crystal & space group & case & functional & remark & result \\
\hline
Hf$_{4}$SiN$_{3}$ & P6$_{3}$/mmc & neutral Hf monovacancy (V$_{\mathrm{Hf}}$) (6-fold site), 48-atom cell & GGA-PBEsol & doubtful & electronic density of states near the Fermi level (within about 0.4 eV) 0.260 states/eV per atom \\
SrRh$_{2}$B$_{2}$N & I4/mmm & neutral B monovacancy (V$_{\mathrm{B}}$), 30-atom cell & HSE06 & - & electronic density of states near the Fermi level (within about 0.4 eV) 0.286 states/eV per atom \\
ScGe$_{2}$ (scandium digermanide) & Cmcm & - & GGA-PBEsol & doubtful & electronic density of states near the Fermi level (within about 0.4 eV) 0.409 states/eV per atom \\
ScNb$_{2}$Rh$_{9}$ & P4/mmm & Pt incorporated on the Rh sublattice (Pt$_{\mathrm{Rh}}$) (site 4 of 4), 5.56% Pt & r2SCAN+SOC & - & electronic density of states near the Fermi level (within about 0.4 eV) 0.726 states/eV per atom \\
RuCuAl$_{4}$ & P4/mmm & neutral Al on the Cu site (Al$_{\mathrm{Cu}}$), under +0.75% of biaxial strain in the (001) plane, 24-atom cell & GGA-PBEsol & - & electronic density of states near the Fermi level (within about 0.4 eV) 0.474 states/eV per atom \\
Sc$_{5}$C & R$\bar{3}$m & B incorporated on the C sublattice (B$_{\mathrm{C}}$), 1 in 4 & TM & - & electronic density of states near the Fermi level (within about 0.4 eV) 1.388 states/eV per atom \\
HfTaB$_{4}$ & P6/mmm & neutral Hf on the Ta site (Hf$_{\mathrm{Ta}}$), 54-atom cell & GAM & - & electronic density of states near the Fermi level (within about 0.4 eV) 0.207 states/eV per atom \\
Sc$_{14}$HfTi & Amm2 & neutral Sc monovacancy (V$_{\mathrm{Sc}}$) (site 1 of 7), 32-atom cell & HISS & - & electronic density of states near the Fermi level (within about 0.4 eV) 1.106 states/eV per atom \\
Ta$_{7}$Mo & Cmmm & Hf incorporated on the Ta sublattice (Hf$_{\mathrm{Ta}}$) (next to 8 Ta), 14.3% Hf & AM05 & - & electronic density of states near the Fermi level (within about 0.4 eV) 1.217 states/eV per atom \\
SrCaScCuO6 & F-43m & - & GGA-PBEsol & - & electronic density of states near the Fermi level (within about 0.4 eV) 0.499 states/eV per atom; max. Γ phonon freq. (computed cell) 729.8 1/cm \\
NdRu4Sb12 & Im-3 & neutral antimony on the ruthenium site, 34-atom cell & MVS & - & electronic density of states near the Fermi level (within about 0.4 eV) 0.293 states/eV per atom; spin polarization near the Fermi level 44.31 %; total magnetic moment per cell 7.14 μB; largest on-site spin moment 3.447 μB \\
Ti5Se4 & I4/m & - & optB86b-vdW & - & electronic density of states near the Fermi level (within about 0.4 eV) 0.795 states/eV per atom \\
Sr$_{2}$PdZn$_{3}$Ga$_{4}$ & C222 & - & r²SCAN & - & electronic density of states near the Fermi level (within about 0.4 eV) 0.387 states/eV per atom \\
USbTe & P4/nmm & Re incorporated on the U sublattice (Re$_{\mathrm{U}}$), 1 in 8 & GGA-PBEsol & - & electronic density of states near the Fermi level (within about 0.4 eV) 1.920 states/eV per atom; spin polarization near the Fermi level 80.78 %; total magnetic moment per cell 15.44 μB; largest on-site spin moment 2.212 μB \\
BaScP & P4/nmm & neutral Sc on the Ba site (Sc$_{\mathrm{Ba}}$), 24-atom cell & r²SCAN & - & electronic density of states near the Fermi level (within about 0.4 eV) 0.878 states/eV per atom \\
HgBiAs & P3m1 & neutral Hg monovacancy (V$_{\mathrm{Hg}}$), 27-atom cell & MVS & - & electronic density of states near the Fermi level (within about 0.4 eV) 0.218 states/eV per atom \\
Zr$_{8}$CO$_{3}$ & C2/m & neutral Zr monovacancy (V$_{\mathrm{Zr}}$) (site 1 of 3), 36-atom cell & HSE06 & - & electronic density of states near the Fermi level (within about 0.4 eV) 0.423 states/eV per atom \\
A15 Mo3Si & Pm-3n & Pd substituting for Si, 1 in 8 & r²SCAN & - & electronic density of states near the Fermi level (within about 0.4 eV) 0.462 states/eV per atom \\
NbV$_{3}$O$_{8}$ & Cm & Fe incorporated on the vanadium sublattice (Fe$_{\mathrm{V}}$) (site 2 of 3), 16.7% Fe & HSE06 & doubtful: the cell isn't fully relaxed & electronic density of states near the Fermi level (within about 0.4 eV) 0.003 states/eV per atom; total magnetic moment per cell 9 μB; largest on-site spin moment 3.456 μB \\
Ag3VF8 & C222 & - & r²SCAN & - & electronic density of states near the Fermi level (within about 0.4 eV) 0.538 states/eV per atom \\
C54 titanium disilicide & - & Ca incorporated on the Ti sublattice (Ca$_{\mathrm{Ti}}$), 1 in 12 & GGA-PBEsol & - & electronic density of states near the Fermi level (within about 0.4 eV) 0.413 states/eV per atom \\
ZrW2MoSe8 & Pmm2 & - & LDA & - & electronic density of states near the Fermi level (within about 0.4 eV) 0.325 states/eV per atom \\
La$_{3}$AgAl$_{3}$Ge$_{2}$ & P31m & neutral Ge monovacancy (V$_{\mathrm{Ge}}$), 27-atom cell & LDA & - & electronic density of states near the Fermi level (within about 0.4 eV) 0.494 states/eV per atom \\
La$_{2}$PdPtGa$_{4}$Al$_{8}$ & I4/mmm & - & r²SCAN & - & electronic density of states near the Fermi level (within about 0.4 eV) 0.207 states/eV per atom; enthalpy of mixing ΔH$_{mix}$ from the P4/mmm end members LaPdGa$_{2}$Al$_{4}$ and LaPtGa$_{2}$Al$_{4}$ 1.629 meV/atom \\